At the PET-OMat-S (machine-learned potential) level, Sn5Co2Lu4 (C2/m, #12) shows a formation energy per atom of -0.52 eV/atom.

At the HSE06 hybrid DFT level, CdRb2F2Cl2 (I4/mmm, #139) shows a formation energy per atom of -2.21 eV/atom.

At the HSE06 hybrid DFT level, PbBaCl4 (P4/mmm, #123) shows a formation energy per atom of -1.98 eV/atom.

According to DFT (PBEsol), Sn2Ge5C (Pm) has a formation energy per atom of 0.35 eV/atom.

At the PET-OMat-S (machine-learned potential) level, Ca3STe2 (P63/mmc, #194) shows a formation energy per atom of -1.73 eV/atom.

According to SevenNet-0 (machine-learned potential), MgCu2Zn4 (R-3m) has a formation energy per atom of -0.09 eV/atom.

At the PET-MAD-S 1.6+D3(BJ) (machine-learned potential) level, HfZrSn2S8 (C2/m) shows a formation energy per atom of -1.21 eV/atom.

According to DFT (PBEsol), SnZrHf (Pnma, #62) has a formation energy per atom of -0.48 eV/atom.